water-induced Ge–Si bond scission in aqueous GeH2(SiH3)-SiH3 (a molecular model of SiGe), 1 M etchant, no further explicit water, direct path not via an adduct | DLPNO-CCSD(T)/CBS//B3LYP-D4 plus ωB97M-V/SMD solvation (remark: this method missed its lab check; ωB97M-V's barriers for Ge and SiGe are far above those from measured etch rates) | Gibbs free energy of activation ΔG‡ at 25 °C for the greatest climb from the reactants or any previously reached minimum: 230.1 kJ/mol | log10 of the Eyring rate constant per bond (s⁻¹) in pure water at 25 °C: -27.5
HfSiO4 (I41/amd), aluminum–phosphorus complex (Al_Si–P_Si), charge +1, spin 1/2, about Cs symmetry, nucleus: O with 1 Al at 1.81 Å and 2 Hf at 2.20 to 2.33 Å, with the most spin | HSE06 | l = 1 component of the spin population in the atom's PAW sphere: 0.671 electrons